C14H8S2 (P2_1/c) by r2SCAN+rVV10 → electron effective mass me* at 2° from a 1.2 m_e, me* at 2° from the ab-plane normal 6.2 m_e, me*[010] 13 m_e
Na2SnF6 (P4_2/mnm) by r2SCAN → effective mass of conduction electrons within the a–b plane 0.72 m_e, electron effective mass along c 0.69 m_e
K5NaI6 (C2/m) by r2SCAN+rVV10 → electron effective mass along an axis tilted 3 degrees from [101] 0.33 m_e, electron mass transverse to that direction 0.34 m_e
FeBr2Cl (Imm2) by r2SCAN+U+rVV10 → effective mass of electrons along the crystallographic a axis 9.5 m_e, electron effective mass along c 12 m_e
C9H10O4 (P1) by r2SCAN+rVV10 → electron effective mass me* at 27° from a 2.0 m_e, electron effective mass along an axis tilted 24 degrees from [1−1−1] 4.8 m_e, electron effective mass along an axis tilted 7 degrees from [11−1] 6.0 m_e
C6H3ClF3NO (P2_1/c) by r2SCAN+rVV10 → me*[010] 17 m_e, effective mass of electrons at an angle of 5° to the crystallographic c axis 34 m_e
C20H20Cl2N2O4 (P-1) by r2SCAN+rVV10 → effective mass of electrons at an angle of 12° to the crystallographic c axis 30 m_e, electron effective mass me* at 19° from a 43 m_e
KAcHfO4 (I4mm) by r2SCAN → effective mass of conduction electrons within the a–b plane 0.43 m_e, electron effective mass along c 13 m_e
K5CoO2Se (P4/mmm) by r2SCAN+rVV10 → effective mass of conduction electrons within the a–b plane 0.79 m_e, electron effective mass along c 1.4 m_e
C12H17AlK4O18 (P-1) by r2SCAN+rVV10 → CB effective mass me* at 21° from the a* direction 9.3 m_e, me* at 20° from b 13 m_e, electron effective mass along an axis tilted 12 degrees from [1−11] 30 m_e
K2MnU3O11 (R-3c) by r2SCAN+U → effective mass of conduction electrons within the a–b plane 44 m_e
Tl2CrO4 (Pnma) by r2SCAN → me*[010] 1.9 m_e, effective mass of electrons along the crystallographic a axis 4.1 m_e, electron effective mass along c 12 m_e
Ag2MgF8 (P2_1/c) by r2SCAN → electron effective mass along an axis tilted 29 degrees from [101] 0.88 m_e, electron effective mass along an axis tilted 10 degrees from [10−1] 2.5 m_e
BaLa2S4 (I-42d) by r2SCAN+rVV10 → effective mass of conduction electrons within the a–b plane 0.68 m_e, electron effective mass along c 0.96 m_e
CsNaCdCl4 (P2_1/m) by r2SCAN+rVV10 → electron effective mass along an axis tilted 4 degrees from [101] 0.51 m_e, me*[010] 0.53 m_e, electron effective mass along an axis tilted 15 degrees from [10−1] 0.58 m_e
Ag2CoV2S6 (C2/m) by r2SCAN → effective mass of electrons at an angle of 4° to the crystallographic c axis 3.9 m_e, me*[010] 9.7 m_e, CB effective mass me* at 4° from the a* direction 21 m_e